| compound | symmetry | method | result |
|---|---|---|---|
| NbRh3Zn2 | Cmmm | r2SCAN meta-GGA | nearest neighbours (Nb–Rh) 2.58 Å; nearest neighbours (Rh–Zn) 2.60 Å |
| CaRhRuO6 | P-31c | r2SCAN meta-GGA | nearest neighbours (Ru–O) 1.92 Å; nearest neighbours (Rh–O) 1.95 Å; nearest neighbours (Ca–O) 2.39 Å |
| Li4Re3O8 | R-3m | r2SCAN meta-GGA | nearest neighbours (Li–O) 1.84 Å; nearest neighbours (Re–O) 2.02 Å |
| Cs3ThI7 | Cm | r2SCAN+rVV10 | nearest neighbours (Th–I) 3.09 Å; nearest neighbours (Cs–I) 3.68 Å |
| LaNi4Au | P-6m2 | r2SCAN meta-GGA | nearest neighbours (Ni–Ni) 2.45 Å; nearest neighbours (Ni–Au) 2.56 Å; nearest neighbours (La–Ni) 2.98 Å |
| La2Mg3Cu2Al | Cm | r2SCAN meta-GGA | nearest neighbours (Cu–Al) 2.57 Å; nearest neighbours (Mg–Cu) 2.61 Å; nearest neighbours (La–Cu) 2.86 Å |
| RbGaZrBr6 | P-31c | r2SCAN+rVV10 | nearest neighbours (Zr–Br) 2.64 Å; nearest neighbours (Ga–Br) 3.03 Å; nearest neighbours (Rb–Br) 3.35 Å |
| ErPt2Si2 | I4/mmm | r2SCAN meta-GGA | nearest neighbours (Si–Si) 2.30 Å; nearest neighbours (Pt–Si) 2.45 Å; nearest neighbours (Er–Si) 3.15 Å |